Formula	Space group	System	Method	Remark	Result
TiSiN₂O	Cc, no. 9	-	HSE06	-	calculated band gap 3.8 eV
K₃SbTe₄	I4̄3m, no. 217	-	PBEsol	-	unit-cell edge length a 8.401 Å
Li₃AlGa₂S₆	C2, no. 5	-	r²SCAN+D3(BJ)-ATM	-	formation energy -1.1 eV/atom
VNi3Te8	C2/m	sheet, 1 layer	r²SCAN+rVV10	-	calculated band gap 0.0 eV
ordered In₀.₂₅Ga₀.₇₅Se₀.₇₅S₀.₂₅	P3m1, no. 156	-	PBE+D3(BJ)	-	unit-cell edge length a 3.798 Å; c-axis lattice parameter 16.03 Å
ZrSSe	P3m1, no. 156	freestanding sheet, thickness 1 layer	rSCAN	doubtful: it includes the strain energy of another functional's geometry	formation energy -1.7 eV/atom
PdSeS	P2₁/c, no. 14	-	PBEsol	doubtful	lattice parameter b 7.602 Å; c-axis lattice parameter 5.589 Å
Pt₄Ni₂Si₃	Amm2, no. 38	-	PBE	-	volume per atom 14 Å^3/atom